Calculated properties

Within hybrid DFT (HSE06), interstitial Ta in 4H-SiC (P63mc) (4H polytype, charge 0, spin 1/2, about C3v symmetry, nucleus: C with 4 Si at 1.87 to 1.89 Å, 5.03 Å from the atom with the most spin, mean of 3 alike) is found to have an isotropic HFCC for ¹³C of 11.6 MHz, an axial component b of the carbon-13 hyperfine tensor (A∥ = a + 2b) of 0.56 MHz, a net unpaired spin inside the atomic Voronoi polyhedron of 0.006 electrons, a N$_{s}$↑ − N$_{s}$↓ in the atom's PAW sphere of 0.002 electrons and a net p-electron spin within the atom's projector augmented-wave sphere of 0.002 electrons.